Computed values

Crystal & Symmetry & Case & Method & Remark & Result \\
\hline
non-crystalline In–Ga–Zn oxide with [In]:[Ga]:[Zn] = 3:1:2 & - & O atom (bonded to 2 In, 1 Ga and 1 Zn; 2.86 Å from the defect) at an O vacancy holding two H (charge 0; as two H on metals; the missing O was bonded to 2 In and 1 Ga; nearest metals In at 1.8 Å, Ga at 2.1 Å, In at 2.4 Å, Ga at 3.1 Å and Zn at 3.4 Å) & r²SCAN & such values missed their lab check; a learned potential made the glass; includes a lasting rearrangement of the glass & C_Q (e²qQ/h) of ¹⁷O 3.18 MHz; EFG asymmetry parameter η 0.43 \\
amorphous In-Ga oxide (In:Ga = 1:5) & - & O atom (bonded to 2 In and 2 Ga at 1.87 to 2.25 Å), defect-free, quenched sample 2 & LAK on r2SCAN geometries & such values missed their lab check; a learned potential made the glass & C_Q (e²qQ/h) of ¹⁷O -3.22 MHz \\
inverse spinel zinc orthostannate & P4$_1$22 & P$_\text{Zn}$ defect, on the 4c site with 4 O neighbours at a mean 1.99 Å, with the pure elements as reservoirs & rev-vdW-DF2 with HSE06 band edges & an unsure finite-size correction; not checked against measurements & formation energy ΔE$_f$ with the Fermi level at the center of the bandgap -2.48 eV; favoured charge state with the Fermi energy at the middle of the band gap 3 e \\
vacancy-compensated layered hexagonal AlN (buckling fixed at zero, 18.8 cation% Zn, 6.25% of N sites vacant) & - & stress-free, one quasi-random Al39Zn9N45 cell & r²SCAN & not checked against measurements & unit-cell dimension a 3.337 Å; c lattice parameter 4.191 Å \\
gas-phase reaction [CH3][N]1[SiH]2[N]([CH3])[C]12[CH3] → [CH3][N]1[Si]2[N]([CH3])[C]12[CH3] + H & - & - & r2SCAN+rVV10//PBE0-D3(BJ) & not checked against measurements & reaction enthalpy Δ$_r$H at T = 298 K 288.3 kJ mol⁻¹ \\
the transition state for diffusion of H into the Si-terminated MnP-type RhSi(011) surface & - & axes b < a < c, 1.3 H atoms/nm², between its most stable site up to 2.15 Å deep and that 2.15 to 4.3 Å deep & rev-vdW-DF2 & - & height of H relative to the top atomic plane of the clean surface -3.18 Å; distance between H and the closest Rh atom 1.67 Å; distance between H and the closest Si atom 1.73 Å; partial charge on H from Bader analysis -0.30 e \\
substitutional N at the O site in a-InGaZnO with In:Ga:Zn = 1:4:1 & - & at an O site originally bonded to Ga at 1.83 Å, Ga at 1.87 Å, Ga at 1.97 Å & HSE06 (relaxed in HSE06) & a learned potential made the glass; not checked against measurements, and a related check on crystals missed; one site in one model & E$_c$ − ε(0/1+) 1.31 eV; E$_c$ − ε(1-/0) 1.38 eV; ε(1-/1+) − E$_v$ 1.67 eV; ε(0/1+) − E$_v$ 1.71 eV; ε(1-/0) − E$_v$ 1.63 eV \\
dissociative electron attachment to gas-phase GeCl$_2$(OH$_2$) producing GeCl$_2$⁻ and H$_2$O & - & - & PBE0-D3(BJ)//ωB97X-D3(BJ) & not checked against measurements & E$_{th}$ (thermochemical, 0 K) -0.93 eV \\
P-doped 4H-SiC (P6₃mc, 1.0×10²¹ cm⁻³, 2.08% of Si sites substituted) & - & periodic array of neutral dopants, site beside 4 C (quasi-cubic), at the undoped r2SCAN lattice, site symmetry 3m, no spin-orbit coupling & r²SCAN & not checked against measurements; another form is close in energy, and other methods may prefer it & rms electron–impurity matrix element times supercell volume at momentum transfer 1.18 Å⁻¹, 0.00 eV from the band edge 18 eV Å³ \\
reaction TiBr$_2$* + H* → TiBr* + HBr* on the N/Ti-terminated TiN(100) surface & - & - & rev-vdW-DF2 & this method missed its lab check; freeing the products takes more than this barrier; probably too high; only an estimate, as no saddle converged; a reactant or product has no intact minimum & E$_a$ relative to separately adsorbed reactants 2.53 eV \\
ZrO$_2$:Sr,Mo (3.12 and 3.12 cat%, respectively) in the monoclinic P21/c phase & - & stress-free, one quasi-random Zr30SrMoO64 cell & r2SCAN+rVV10 & - & Sr effective coordination number 6.8; average first-shell bond length of Sr 2.375 Å; Zr effective coordination number 6.7; average first-shell bond length of Zr 2.142 Å; Mo effective coordination number 5.9; average first-shell bond length of Mo 1.959 Å \\
gaseous SnMe(OH)3⁻ & - & doublet, anion of: trihydroxo(methyl)tin & ωB97X-D3(BJ) & - & Hirshfeld charge on Sn 0.34 e; Hirshfeld fragment charge of the CH3 ligand -0.23 e; lowest Hirshfeld charge on a single hydroxo ligand -0.39 e; highest sum of O and H Hirshfeld charges within one hydroxo ligand -0.35 e; Hirshfeld N$_α$ − N$_β$ for the Sn atom 0.57; net Hirshfeld spin population (α − β) on Me 0.10 \\
monoclinic ZrO$_2$($\bar{1}$11) hydroxylated to 4.5 bridged OH groups/nm² & - & C atom (in C2F3O2; bonded to 2 O and C) of reacted CF3COOH (split into C2F3O2 (on Zr) and H (on O)), coverage 0.75 per nm² & HSE06 ΔSCF on r2SCAN+rVV10 geometries & not checked against measurements; other products may be lower; less sure, as electrons probably drifted into a level that the hole pulls down & ΔE$_B$(C 1s) relative to C coordinated by 2 O and one C in CF$_3$COOH gas -2.34 eV \\
bare Cu(111) & - & reaction Ru(tmm)(CO)3 → Ru(CO)3* + tmm* (Ru(tmm)(CO)3 = tricarbonyl(trimethylenemethane)ruthenium) at a full inhibitor layer of 1-octanethiol (bound by OctSH → C8H17S* + ½ H2; 6.1 per nm²), 1.48 nm² cell, gas at 10 Pa & transition-state theory on rev-vdW-DF2//r2SCAN+rVV10 & not checked against measurements; from a constrained structure, not a true saddle; the inhibitors move aside, over an unknown barrier; with estimated vibrations & lg(k/s⁻¹) for the reaction starting from the adsorbed state, 250 °C -71.9 \\
hexagonal cadmium sulphide & - & Si$_\text{Cd}$ defect, with the pure elements as reservoirs & r2SCAN+rVV10 with HSE06 band edges & not checked against measurements & formation energy ΔE$_f$ with the Fermi level at the center of the bandgap 0.53 eV; favoured charge state with the Fermi energy at the middle of the band gap 2 e \\
beta-silicon nitride & - & Hg$_\text{Si}$ defect, net spin 2 μB at charge 0 and 1 μB at charge -1 & DD-r2SCAN & - & ΔQ (0/-1) 3.39 amu^½ Å; ΔR$_{max}$ between charge states 0 and -1 0.21 Å \\
non-crystalline In–Ga–Zn oxide with [In]:[Ga]:[Zn] = 2:1:2 & - & H atom (neighbours Zn at 1.72 Å (which has 3 O), Zn at 1.72 Å (3 O), In at 2.34 Å (5 O); nearest O at 2.64 and 2.67 Å) at an O vacancy holding one H (charge +1; as H on metal; the missing O was bonded to 2 In and 2 Zn; nearest metals Zn at 1.8 Å, Zn at 1.9 Å, In at 2.2 Å, In at 2.6 Å and Ga at 3.4 Å) & r²SCAN & such values missed their lab check, which had only other elements; a learned potential made the glass & electric quadrupole coupling constant C_Q of the ²H nucleus -0.040 MHz; EFG asymmetry parameter η 0.83 \\
OH-terminated hexagonal La$_2$O$_3$(0001) at a coverage of 10.0 OH nm⁻² & - & reaction O-H* + HfCl4 → O-HfCl3* + HCl, 1.20 nm² cell & r2SCAN+rVV10 & this method missed its lab check on barriers; a higher saddle may lie on the way; other bonds change too; the saddle may be that of another motion; the slab has a lower form; the surface has many forms, and lower ones may exist & apparent barrier (transition state vs. separated reactants) -2.48 eV \\
wurtzite CoO(0001) with 5.7 bridging OH per nm² (a model of cobalt's native oxide) & - & reaction O-H* + hexyne → O-(hexyne·H)* (hexyne = 3-hexyne), 1.40 nm² cell, gas at 10 Pa & transition-state theory on rev-vdW-DF2//r2SCAN+rVV10 & this method missed its lab check on sticking probabilities; a lower path may exist; this method nearly closes the oxide's gap & log10 of the net rate per site in s⁻¹ at 150 °C, ignoring competing reactions 1.3; log10 of the net rate per site in s⁻¹ at 250 °C, ignoring competing reactions 0.7; log10 of the net rate per site in s⁻¹ at 350 °C, ignoring competing reactions -0.3; log10 of the net rate per site in s⁻¹ at 450 °C, ignoring competing reactions -2.1 \\
the gas-phase dissociation Si(NSi2H6)⁻ → Si + NSi2H6⁻ & - & - & ωB97M-V//ωB97X-D3(BJ) & not checked against measurements & dissociation energy at 0 K 2.35 eV \\
alpha-aluminum oxide & - & C$_\text{Al}$-C$_\text{Al}$, charge +2, Ci symmetry, local vibrational mode: the 3rd highest of 6, shared by the defect's C and C & PBEsol at r2SCAN's lattice & its lab check passed, but had no case like this & harmonic vibrational frequency 1320 cm-1 \\
the reaction cyclo[C(CH(CH2)(CH3))CHCC(CH3)(O)CHCH]* → cyclo[C(CH(CH2)2)CHCC(CH3)(O)CHCH]* + H* on Ru(10-15) & - & - & harmonic transition-state theory on RPBE//rev-vdW-DF2 & - & log10 of the rate constant of the forward reaction in s⁻¹ at 200 °C 1.6; log10 of the rate constant of the forward reaction in s⁻¹ at 300 °C 3.5; log10 of the rate constant of the forward reaction in s⁻¹ at 400 °C 4.8; base-10 logarithm of the per-site reverse rate constant in s⁻¹ at 300 °C and unit coverages 6.2 \\
amorphous InGaZnO4 & - & O atom (neighbours Zn at 2.09 Å (which has 3 O), In at 2.10 Å (6 O), In at 2.25 Å (5 O), In at 2.33 Å (6 O); 2.57 Å from the defect) at an O vacancy (charge 0; the missing O was bonded to 1 In, 1 Ga and 2 Zn; nearest metals Zn at 1.5 Å, Ga at 2.0 Å, Zn at 2.3 Å, In at 2.9 Å and Ga at 3.3 Å) & r²SCAN & not checked against measurements; a learned potential made the glass; with the core hole its sign may differ & initial-state O 1s core-level shift (CLS) from the mean O binding energy in the defect-free film 0.30 eV; initial-state O 1s core-level shift (CLS) from the same atom's binding energy in the pristine structure 0.58 eV \\
wurtzite AlN with La on 25% of the cation sites, with the dopants filling adjacent basal planes in turn & - & stress-free, Al36La12N48 cell & r2SCAN+rVV10 & - & crystal volume per cation-sublattice site 25.22 Å3; axial ratio c/a 1.678; ⟨u⟩ 0.3761 \\